Simulation summary

[r²SCAN] Ca2Pt7HgP3 (space group No. 119), (116) surface: work function Φ = 4.45 eV
[r²SCAN+D4] Bi2Sb2S3 (space group No. 166), (0001) surface: work function Φ = 5.04 eV
[r²SCAN] MoCoP (space group Pnma), (210) surface: work function Φ = 4.61 eV
[r²SCAN] FeCoSi (space group No. 62), (001) surface: work function Φ = 4.82 eV
[r²SCAN] FeCoSi2 (space group No. 4), (101) surface: work function Φ = 4.99 eV
[r²SCAN] Ta4Nb2W3 (space group No. 139), (107) surface: work function Φ = 4.47 eV
[r²SCAN+rVV10] Ni2HfSb (space group No. 194), (10-10) surface, spin-restricted: work function Φ = 4.90 eV
[r²SCAN] Ta3Rh (space group Pm-3n), (310) surface: work function Φ = 4.20 eV
[r²SCAN] CaPtSi (space group No. 198), (110) surface: work function Φ = 2.92 eV
[r²SCAN] TmYPd (space group No. 62), (010) surface: work function Φ = 3.25 eV
[r²SCAN] LaMgIn5 (space group P4/mmm), (111) surface: work function Φ = 3.64 eV
[r²SCAN+rVV10] LaSnBi (space group No. 129), (111) surface: work function Φ = 3.85 eV
[PBEsol] Nb6RhAu (space group No. 200), (111) surface: work function Φ = 4.00 eV
[r²SCAN] Ba6Pd (space group No. 62), (010) surface: work function Φ = 2.33 eV
[r²SCAN] PrNiSb (space group No. 194), (10-13) surface, spin-restricted: work function Φ = 2.90 eV
[r²SCAN] TiIrGe (space group No. 62), (112) surface: work function Φ = 4.64 eV
[r²SCAN] D022 NbAl3 (space group No. 139), (112) surface: work function Φ = 4.31 eV
[r²SCAN] CeB12 (space group No. 225), (331) surface: work function Φ = 3.83 eV
[RPBE] Mn2Pd3 (space group I4/mmm), (110) surface: work function Φ = 4.28 eV
[r²SCAN] Tb2Ir2Pb (space group No. 15), (11-1) surface: work function Φ = 3.51 eV
[r²SCAN] SmNbN2 (space group No. 62), (011) surface: work function Φ = 2.22 eV
[r²SCAN+rVV10] CaPd2P2 (space group No. 139), (103) surface: work function Φ = 3.98 eV
[LDA] Ca2Pt2Ge (space group No. 15), (110) surface: work function Φ = 2.69 eV
[r²SCAN] Ru2NbAl (space group Fm-3m), (211) surface: work function Φ = 4.05 eV